crystal  symmetry  system  functional  remark  result
cubic InAs  F-43m  (100) biaxial tension, equal in-plane strains, zero out-of-plane normal stress  HSE06 on r2SCAN geometries  on a coarse k-mesh that may miss the band edges  band gap (at r2SCAN's highest stress) 0.00 eV
bare monoclinic ZrO2(-111)  -  surface Zr atom (bonded to 6 O, and to O of the adsorbate; 1.4 Å below the adsorbate-free surface's top heavy atom; one of 2 alike) beside reacted dicobalt hexacarbonyl tert-butylacetylene (rearranged), coverage 0.75 per nm²  r2SCAN ΔSCF on r2SCAN+rVV10 geometries  its lab check passed, but had no case like this; its calibration, in a metal, may not carry over; other products may be lower; less sure for a transition metal in a compound  core-level Zr 3d5/2 binding energy (from the vacuum level of the adsorbate-free surface, calibrated to one measured line) 186.81 eV
Si0.5Ge0.5(100)-(2×1):H surface (initially one H per dimer atom) with HCl added at a coverage of 2.4 nm⁻²  -  recoil ejection of GeH2 from the surface, single 6.415 eV recoil event, entire GeH2 fragment knocked perpendicularly away from the surface, initially held by 2 Ge–Si bonds with its Ge atom 3.18 Å lower than the highest atom, lateral cell area 1.22 nm², 0 K  r2SCAN molecular dynamics  -  kinetic energy of the GeH2 along the normal (at 13.99 fs) 5.49 eV; kinetic energy of the GeH2 along the normal (at 27.19 fs) 4.01 eV; kinetic energy of the GeH2 along the normal (at 44.79 fs) 2.32 eV; kinetic energy of the GeH2 along the normal (at 71.19 fs) 0.78 eV; kinetic energy of the GeH2 along the normal (at 118.8 fs) 0.26 eV; kinetic energy of the GeH2 along the normal (at 176.91 fs) 0.25 eV
aqueous cleavage of the Si-O bond of Si(OH)3-OB(OH)2 (a cluster model of borosilicate glass) by F⁻ with NH4⁺  -  with 3 extra water molecules treated explicitly, 1 mol L⁻¹ preassembled etchant, via an associative pathway  ωB97M-V/C-PCM//B3LYP-D4  this method missed its lab check  Gibbs energy barrier at 25 °C (largest rise from the reactants or any minimum reached first) 48.4 kJ/mol; log10 of the Eyring rate per bond in s⁻¹ (25 °C, 1 mol/L of preassociated etchant) 4.3
OH-terminated α-cristobalite SiO2(101) with 4.9 single Si-OH groups per nm²  -  band of the symmetric Si-O stretch of O bonded to two Si (mixed with the Si-C stretch of CH2 bonded to C and Si; skeletal bend at Si bonded to C and three O; one mode per cell) at the reacting site after the step O-H* + Si(nPr)(OMe)3 → O-Si(nPr)(OMe)2* + MeOH, 1.6 nm² supercell  PBEsol  not checked against measurements; the product may have lower forms; less sure, as it couples to atoms that were held; rough, from few k-points  infrared intensity (per cell, summed over both in-plane directions) 68 km/mol
A-type La2O3  -  pair made of an Al dopant on a La site and a Zr dopant on a La site, charge +1, C1 but nearly Cs symmetry, atom: the defect's Al, with 4 O as neighbours  r2SCAN  -  on-site force constant (stiffest axis, with all other atoms held) 28.4 eV/Å²; on-site force constant (middle axis, with all other atoms held) 23.2 eV/Å²; on-site force constant (softest axis, with all other atoms held) 20.0 eV/Å²
amorphous HfO2 with 2 Cl substituted for each O at 0.8 per nm², from the bare surface  -  recoil ejection of Hf from the surface, kick along the outward normal to Hf, 5 Hf-O and 1 Hf-Cl bonds to the surface, 1.50 Å below the highest atom, 1.19 nm² cell at 0 K, one trajectory at 18.69 eV recoil  r2SCAN molecular dynamics  a learned potential made the glass  gain in potential energy (at 113.92 fs) 11.39 eV; gain in potential energy (at 150.38 fs) 13.14 eV; gain in potential energy (at 183.37 fs) 13.81 eV; gain in potential energy (at 226.39 fs) 13.52 eV; gain in potential energy (at 286.26 fs) 14.72 eV
Ga-on-As substitution close to the interface of a pseudomorphic In0.5Ga0.5As layer on InP(001)  -  In0.5Ga0.5As side of interface 1, d = 1.0 Å, NN = 1 Ga + 3 In  HISS  one site in one model; shallow levels aren't counted  stable charge with the Fermi level at the VBM of In0.5Ga0.5As 0.00 e; stable charge with the Fermi level at the CBM of In0.5Ga0.5As -1 e
silicon dangling bond with two Si neighbors and one O neighbor, near the interface between Si(001) and HfO2  -  0.4 Å into the Si from interface 1, the upper (001) face of Si against HfO2, total charge 0, reaction: Si• + H2O → Si-OH + H  RPBE  one path at one site in one model; the released atom ends up bonded, not free; HSE06 and r2SCAN have different tops; not checked against measurements  energy of the transition state relative to the neutral dangling bond alone and H2O in the gas 1.52 eV
W-site-doped 2H-WSe2 (P63/mmc) with an atomic ratio Os/(W + Os) of 4.17% (6.7×10²⁰ cm⁻³)  -  bulk van der Waals crystal, ordered neutral dopants, lattice fixed at undoped-host r2SCAN+rVV10 values, mm2 (C2v) site, without spin-orbit coupling  HSE06 on r2SCAN+rVV10 geometries  not checked against measurements  shift on doping of the lowest level into which the conduction band edge splits -0.144 eV; spectral weight of the lowest level into which the conduction band edge splits 25 %; shift on doping of the second-lowest level into which the conduction band edge splits -0.088 eV; spectral weight of the second-lowest level into which the conduction band edge splits 21 %; shift on doping of the third-lowest level into which the conduction band edge splits -0.003 eV; spectral weight of the third-lowest level into which the conduction band edge splits 28 %
reaction [HfF3(H2O)5]⁺ + F⁻ ⇌ [HfF4(H2O)4] + H2O in aqueous solution  -  -  r2SCAN-D4/SMD//B3LYP-D4 with no outer waters  the same calculation in ωB97M-V/SMD missed its lab check; the method's mean absolute error on like measurements is 10.1 log units; a structure keeps a stray imaginary mode  log10 of the binding constant at 25 °C 20.5
gas-phase silylation NbH3Cp2 + Si2H6 → NbH2(SiH3)Cp2 + SiH4  -  -  PBE0-D3(BJ)//ωB97X-D3(BJ)  not checked against measurements  reaction enthalpy at 298 K -44.9 kJ/mol
O(2×2)/Ru(0001) surface with hcp-site O at 1/4 ML coverage  -  surface Ru atom (bonded to H, O and 9 Ru; 1.1 Å below the adsorbate-free surface's top heavy atom; one of 2 alike) beside reacted SiH2(NHtBu)2 (split into C8H20N2Si (on O and Ru) and 2 × H (on Ru)), surface coverage 0.57 nm⁻²  r2SCAN ΔSCF on r2SCAN+rVV10 geometries  its lab check passed, but had no case like this; other products may be lower  core-level Ru 3d5/2 binding energy (from the Fermi level, calibrated to one measured line) 279.95 eV; core-level Ru 3d5/2 binding-energy shift (relative to the substrate's own line) -0.04 eV; initial-state part of the Ru 3d5/2 shift (relative to the substrate's own line) 0.06 eV; final-state (screening) part of the Ru 3d5/2 shift (relative to the substrate's own line) -0.10 eV
BaTiO3  P4mm  tetragonal perovskite structure, in tension along [101], other stresses relaxed  r2SCAN  in r2SCAN the structure is unstable, or nearly so, even before it's strained; past the peak, where the crystal may have given way  volume change (at 12.8% tensile strain) 11.5 %
In0.5Ga0.5As(110) (clean surface)  -  O atom (bonded to 2 O) of intact adsorbed O3, surface coverage 0.69 nm⁻²  r2SCAN ΔSCF on r2SCAN+rVV10 geometries  not checked against measurements; the alloy is an ordered stand-in; at best metastable, as a reacted form is lower  initial-state part of the O 1s shift (relative to O bonded to 2 O in gaseous O3) -5.10 eV
dissociation of adsorbed Zr(CH3CH(CH2)CH3)Br3 into adsorbed ZrBr3 and adsorbed CH3CH(CH2)CH3 on Al-terminated D023-ZrAl3(110)  -  -  rev-vdW-DF2  this method missed its lab check  activation barrier from the adsorbed reactant 0.50 eV
gallium zinc oxide (amorphous, 2 Ga per 1 Zn)  -  O atom (bonded to 2 Ga and 1 Zn; 3.58 Å from the defect) at an O vacancy (charge 0; the missing O was bonded to 2 Ga and 1 Zn; nearest metals Ga at 1.5 Å, Ga at 1.6 Å, Zn at 3.3 Å, Ga at 3.3 Å and Ga at 3.5 Å)  r2SCAN  not checked against measurements; a learned potential made the glass; with the core hole its sign may differ  initial-state O 1s binding-energy shift (relative to its element's mean in the defect-free film) -0.30 eV; initial-state O 1s binding-energy shift (relative to the same atom without the defect) -0.08 eV
PtSSe (S-Pt-Se from the bottom) on HfS2 bilayer with the top layer displaced halfway from the AbC AbC toward the AbC BcA stacking  -  anion positions in capital letters, lowest plane first, strained to remove the lattice mismatch  rev-vdW-DF2  not checked against measurements  electrostatic potential step (vacuum above minus below) 649.7 mV
orthorhombic ZrSi2  Cmcm  zirconium atoms randomly occupying silicon lattice sites, c = 11.8/100 per lattice site, or 18% relative to Si sites only  PBEsol  the lattice partly rebuilt itself on relaxing; a cell changed shape, which a film might not allow  root-mean-square displacement of the atoms from their lattice sites 0.51 Å; largest principal strain against the perfect crystal at equal volume (in any cell, uncertain by up to 2 points) 5.6 %
amorphous Y2Si2O7 network  -  one triplet O2 molecule, at the bottleneck of one simulation cell, centered 1.75 Å from the nearest atom of the unperturbed glass, shortest guest–host contact O···O 2.23 Å  r2SCAN on r2SCAN+rVV10 geometries  not checked against measurements; a learned potential made the glass; bonds of the glass change; the search can miss sites where the gas takes an electron or reacts; what the saddle joins is unconfirmed; the barrier is only a lower bound for its path; the gas is partly an ion, which semilocal DFT favours; some of the gas's spin passes to the glass; one of the path's saddles is unconfirmed, so the barrier may be too low; a lower path may be missing  barrier to permeation (highest point of the easiest path through the glass, relative to the free gas) 3.01 eV; barrier to diffusion (highest point of the easiest path through the glass, relative to the lowest site) 2.49 eV
Hf(HF)NF2* → HfNF2* + HF* on Hf/N-terminated HfN(100)  -  -  RPBE//rev-vdW-DF2  a reactant or product has no intact minimum  activation barrier from the adsorbed reactant 0.43 eV
zinc-blende GaP  F-43m  pair made of a Mg dopant on a Ga site and H at an interstitial site, charge -1, spin 1/2, about Cs symmetry, nucleus: Ga with 4 P at 2.34 to 2.37 Å and 1 H at 2.61 Å, 3.88 Å from the atom with the most spin, mean of 2 alike  HSE06  this charge is never the stable one  net spin on the atom (in its Voronoi cell) 0.011 electrons; net s spin on the atom (in its PAW sphere) 0.009 electrons; net p spin on the atom (in its PAW sphere) 0.001 electrons; net d spin on the atom (in its PAW sphere) 0.002 electrons
zinc-blende ZnSe  -  Au dopant on a Zn site, ground-state configuration in each charge state  r2SCAN  not checked against measurements  relaxation volume (charge 0) 5.7 Å³; slope of the formation energy with tensile biaxial strain in the (001) plane (charge 0, minimum over orientations) -74 meV/%; slope of the formation energy with tensile biaxial strain in the (001) plane (charge 0, maximum over orientations) 8 meV/%; slope of the formation energy with tensile strain under uniaxial stress along [110] (charge 0, minimum over orientations) -37 meV/%; slope of the formation energy with tensile strain under uniaxial stress along [110] (charge 0, maximum over orientations) 4 meV/%
indium zinc oxide (amorphous, 1 In per 3 Zn)  -  In atom (bonded to 5 O; to 6 O without the defect; 2.66 Å from the defect) at an O vacancy (charge 0; the missing O was bonded to 3 In and 1 Zn; nearest metals In at 1.8 Å, In at 2.0 Å, Zn at 2.5 Å, In at 2.7 Å and In at 3.5 Å)  HSE06 on r2SCAN geometries  such values missed their lab check, which had only other elements; a learned potential made the glass; it may ionize in a larger cell  quadrupole coupling C_Q of ¹¹⁵In 226 MHz
Si3N4 (β phase) (10-10), bare prior to replacing 2 N with 3 O (3.0 per square nanometre)  -  recoil ejection of SiO3 from the surface, outward-normal kick to the whole SiO3 group incl. shared ligands, 1 Si-N and 3 O-Si bonds to the surface, Si 1.04 Å below the highest atom, 1.32 nm² cell, 0 K, one trajectory, 27.13 eV recoil  r2SCAN molecular dynamics  -  gain in potential energy (at 6.58 fs) 3.71 eV; gain in potential energy (at 13.52 fs) 8.74 eV; gain in potential energy (at 22.25 fs) 12.47 eV; gain in potential energy (at 31.61 fs) 14.19 eV; gain in potential energy (at 42.15 fs) 14.60 eV; gain in potential energy (at 52.75 fs) 15.10 eV
CF2C(O)O* fragmentation step giving CF2* + CO2* on an Rh(100) slab  -  -  rev-vdW-DF2  -  C-C distance in the transition state (breaking bond) 2.00 Å; magnitude of the transition state's imaginary frequency (rigid slab) 461 cm-1; net Bader charge on the adsorbate in the transition state -0.82 e; zero-point correction to the forward barrier -0.07 eV
unsupported (0001) nanosheet of 2 cation layers taken from the wurtzite polymorph of AlN (P6_3mc)  -  (2×2) surface cell of 33 Å², F⁻ added to the positive face and H⁺ to the negative face, 3 of each  HSE06 on r2SCAN+rVV10 geometries  not checked against measurements; sensitive to the arrangement of H  vacuum level at the polarization's positive face minus that at its negative face 3.20 eV
the reaction Al(N(CH3)2)(Cp)* → Al(Cp)* + N(CH3)2* on Al-terminated Ni2Al3(10-11)  -  -  r2SCAN+rVV10//rev-vdW-DF2  this method puts whole depositions too far uphill  reaction energy (each species adsorbed separately) 0.04 eV
indium zinc oxide (amorphous, 5 In per 1 Zn)  -  In atom (with a share of the trapped electrons; neighbours O at 2.17, 2.25, 2.30, 2.32 and 2.45 Å; nearest metal Zn at 2.79 Å; 3.53 Å from the defect) at interstitial H (charge -1; as a hydroxyl; nearest metals Zn at 2.4 Å, In at 2.6 Å, In at 2.6 Å, In at 2.7 Å and In at 2.9 Å)  HSE06 on r2SCAN geometries  such values missed their lab check, which had only other elements; a learned potential made the glass; metals trap two of the electrons, and in HSE06 such forms are almost never as stable as charge +1; includes a lasting rearrangement of the glass  quadrupole coupling C_Q of ¹¹⁵In -326 MHz; field-gradient asymmetry η 0.06
InGaZnO4 (amorphous, surface OH: 6.9 nm⁻²)  -  those unreacted O-H bonds that were held in place (4 per cell) around the step O-GaMe2* + H2O → O-GaMe(OH)* + CH4 (earlier: GaMe3 binds at O-H and loses Me as CH4), 1.2 nm² supercell  finite-field PBEsol  not checked against measurements; one small patch, and a learned potential made the glass; noisy force constants; the product may have lower forms; each bond is taken as a local mode  summed infrared intensity of their stretches (after the step, field normal to the surface) 38 km/mol
indium zinc oxide (amorphous, 2 In per 1 Zn)  -  In atom (neighbours O at 2.03, 2.07, 2.15, 2.22 and 2.37 Å; nearest metal In at 3.24 Å; 2.33 Å from the defect) at an O vacancy (charge +2; the missing O was bonded to 3 In; nearest metals In at 2.3 Å, In at 2.7 Å, In at 2.8 Å, Zn at 2.9 Å and Zn at 3.0 Å)  LAK ΔSCF on r2SCAN geometries  not checked against measurements; a learned potential made the glass; includes a lasting rearrangement of the glass; without the cell's charged background, about 0.2 eV higher per unit of positive charge  core-level In 3d binding-energy shift (relative to its element's mean in the defect-free film) 0.23 eV
[Cr(C3H2O4)(OH)(H2O)3](aq)  -  octahedral, quartet, ligand bound by 2 carboxyl O; ligand, in any protonation state: malonate  B3LYP-D4/C-PCM with no outer waters  -  O-H bond length of the most positive H 0.972 Å; zero-point energy 376.7 kJ/mol; coordination number of Cr 6